Cd3Zn2Se3STe (space group Cm), +1% uniaxial strain parallel to [010] by HSE06 -> longest distance from Cd to its first shell of neighbours 2.810 Å, mean transverse strain -0.311 %
Cd2MnI5Cl (space group Cm), +3% uniaxial strain parallel to [100] by r2SCAN+rVV10 -> longest distance from Cd to its first shell of neighbours 3.037 Å, mean transverse strain -0.876 %
Pb3CdTe4 (space group Pmmm), biaxially strained by -2% in the (001) plane by r2SCAN -> longest distance from Cd to its first shell of neighbours 3.173 Å, strain normal to the (001) plane 1.407 %
CdHg3ZnSe5 (space group Imm2), under 8 GPa pressure by r2SCAN -> longest distance from Cd to its first shell of neighbours 2.548 Å, change in volume -10.86 %
CdZnSeTe (space group I212121), under 8 GPa pressure by HSE06 -> longest distance from Cd to its first shell of neighbours 2.699 Å, change in volume -11.68 %
Cd3HgZn2Te6 (space group Cm), biaxially strained by +2% in the (100) plane by HSE06 -> longest distance from Cd to its first shell of neighbours 2.860 Å, strain normal to the (100) plane -2.456 %
CdZn3S4 (space group Amm2), biaxially strained by -0.8% in the (001) plane by r2SCAN -> longest distance from Cd to its first shell of neighbours 2.492 Å, strain normal to the (001) plane 1.004 %
CdBe4S2Se3 (space group Imm2), +1.5% uniaxial strain parallel to [010] by r2SCAN -> longest distance from Cd to its first shell of neighbours 2.605 Å, mean transverse strain -0.333 %
Mg2CdZnO4 (space group Cm), +0.5% biaxial strain in the (001) plane by r2SCAN -> longest distance from Cd to its first shell of neighbours 2.182 Å, strain normal to the (001) plane -0.547 %
Rh2CdHg3 (space group Cmmm), +3% uniaxial strain parallel to [010] by r2SCAN -> longest distance from Cd to its first shell of neighbours 3.054 Å, mean transverse strain -0.992 %
CdHgSe2 (space group Cm), -1.5% biaxial strain in the (001) plane by r2SCAN -> longest distance from Cd to its first shell of neighbours 2.654 Å, strain normal to the (001) plane 1.847 %
BeCdSe2 (space group Cm), at 1 GPa by r2SCAN -> longest distance from Cd to its first shell of neighbours 2.630 Å, change in volume -1.539 %
CdBe3S3Se (space group Pmm2), +1.5% uniaxial strain parallel to [100] by HSE06 -> longest distance from Cd to its first shell of neighbours 2.505 Å, mean transverse strain -0.335 %
Cd5Se3Te2 (space group Imm2), biaxially strained by +1.6% in the (010) plane by HSE06 -> longest distance from Cd to its first shell of neighbours 2.849 Å, strain normal to the (010) plane -1.394 %
MgCd2S2Se (space group Imm2), under 2 GPa pressure by HSE06 -> longest distance from Cd to its first shell of neighbours 2.611 Å, change in volume -3.285 %
Mg2Cd3S5 (space group Imm2), biaxially strained by +1% in the (100) plane by r2SCAN -> longest distance from Cd to its first shell of neighbours 2.562 Å, strain normal to the (100) plane -0.950 %
Cd3ZnSe3Te (space group Pm), biaxially strained by -0.8% in the (010) plane by HSE06 -> longest distance from Cd to its first shell of neighbours 2.821 Å, strain normal to the (010) plane 0.799 %